First-principles data

## Sc₂Ag₃ [I4/mmm]
r2SCAN meta-GGA results
density of states within about 0.4 eV of the Fermi level: 0.632 states/eV per atom

## BaLaPd₂Sb₂ [P-3m1]
DFT (PBEsol) results
remark: doubtful
density of states within about 0.4 eV of the Fermi level: 0.494 states/eV per atom

## MgNiSi [P4/nmm]
MS-B86bl results
density of states within about 0.4 eV of the Fermi level: 0.505 states/eV per atom

## HfZr2S2Te3Se [Cm]
optB88-vdW results
density of states within about 0.4 eV of the Fermi level: 0.232 states/eV per atom